DFT results

monoclinic Ti$_{2}$GaSi [P2$_{1}$/m, monoclinic]
functional: DFT (r2SCAN)
bare intraband plasma frequency ħω_p: 3.35 eV
minimum Drude plasma frequency over polarization directions: 2.58 eV
lowest volume plasmon energy E$_{p}$: 17.51 eV
solar-weighted absorptance of an optically thick sample: 47 %
light transmittance τ$_{v}$ of a 10 nm layer: 24 %
width of the energy range where the principal components of Re ε differ in sign: 0.00 eV

monoclinic TlTcH$_{2}$Cl$_{8}$ [C2/m, monoclinic]
functional: r2SCAN+rVV10
single-crystal elastic constant C44: 8.0 GPa
single-crystal elastic constant C55: 9.6 GPa
single-crystal elastic constant C66: 8.7 GPa
single-crystal elastic constant C15: -0.9 GPa
single-crystal elastic constant C25: -1.4 GPa
single-crystal elastic constant C35: 1.1 GPa

monoclinic CuMg$_{2}$Nb$_{2}$O$_{8}$ [C2/c, monoclinic]
functional: r2SCAN+U
μ$_{0M}$: 0.081 T

Ti4CuAl3 [Pmma]
functional: DFT (r2SCAN)
NN Ti–Ti separation: 2.70 Å
nearest-neighbour Cu–Al distance: 2.75 Å
NN Al–Al separation: 2.77 Å

orthorhombic La$_{2}$Mg$_{2}$In$_{3}$ [Cmcm, orthorhombic]
functional: DFT (r2SCAN)
formation energy from the elements: -0.5 eV atom⁻¹

Sr2RhTiO6 [C2/m]
functional: DFT (r2SCAN)
volume per atom: 12 A^3/atom

orthorhombic NpPu$_{2}$N$_{3}$ [Immm, orthorhombic]
functional: hybrid DFT (HSE06)
theoretical band gap E$_{g}$: 0.0 eV

monoclinic Tl$_{2}$ThSe$_{3}$ [C2/m, monoclinic]
functional: r2SCAN+rVV10
Tl 6s PDOS per atom integrated over occupied states: 1.9
band center ε_6s − E$_{VBM}$ of occupied Tl states: -4.23 eV
Tl 6p PDOS per atom integrated over occupied states: 0.9
Th 6d PDOS per atom integrated over occupied states: 2.3
Th 5f PDOS per atom integrated over occupied states: 0.6
band center ε_5f − E$_{VBM}$ of occupied Th states: -1.36 eV

trigonal NiPtSn$_{2}$ [P-3m1, trigonal]
functional: DFT (r2SCAN)
Re(ε) at 633 nm: -4.6
imaginary part of the relative permittivity at 633 nm: 12

monoclinic SrPb$_{2}$Br$_{6}$·5H$_{2}$O [C2/c, monoclinic]
functional: DFT (r2SCAN)
hole mass m$_{h}$ at 4 degrees from [10−1]: 3.3 m_e
hole effective mass at 20° from the normal to the ab plane: 11 m_e
hole mass along the b-axis: 11 m_e

orthorhombic Rb$_{3}$Cu$_{2}$Cl$_{7}$ [Ccce, orthorhombic]
functional: r2SCAN+rVV10 shifted to the HSE06 gap
index of refraction for a-polarized light (589 nm): 2.23
index of refraction along b at a wavelength of 589 nm: 2.44
index of refraction along c at a wavelength of 589 nm: 2.23

Cu2GeS3 [Fdd2]
functional: DFT (r2SCAN)
avg. Bader vol. (Cu): 13.5 Å3
avg. Bader vol. (Ge): 13.7 Å3
avg. Bader vol. (S): 23.0 Å3

orthorhombic AuGeS [Pca2$_{1}$, orthorhombic]
functional: DFT (r2SCAN)
wavelength of the dip in reflectivity: 420 nm
R$_{min}$ at the reflectivity dip: 41 %

rhombohedral ScCrN$_{2}$ [R-3m, rhombohedral]
functional: r2SCAN shifted to the HSE06 gap
theoretical offset of the absorption onset above the band gap: 0.05 eV
photon energy at which the direct absorption coefficient reaches 10 μm⁻¹: 2.80 eV
absorption coefficient at 589 nm from direct transitions: 0.00 per μm
ideal solar cell efficiency η (thickness L = 0.5 μm, direct absorption): 11.8 %

Y4N3S [P63/mmc]
functional: DFT (r2SCAN)
unscreened plasma frequency: 3.22 eV
rms band velocity at the Fermi level: 6.35 ×10⁵ m/s
bulk resistivity × electron mean free path: 31.3 ×10⁻¹⁶ Ω m²
min. plasma freq.: 0.91 eV
ω$_{p}$,max: 3.89 eV
electrical resistivity times electron mean free path (ρ·λ) for transport along the best axis: 21.9 ×10⁻¹⁶ Ω m²

Pd8CuAl2 [C2/m]
functional: DFT (r2SCAN)
single-crystal elastic constant C44: 64.8 GPa
single-crystal elastic constant C55: 28.6 GPa
single-crystal elastic constant C66: 74.1 GPa
single-crystal elastic constant C15: -22.7 GPa
single-crystal elastic constant C25: 12.1 GPa
single-crystal elastic constant C35: 13.4 GPa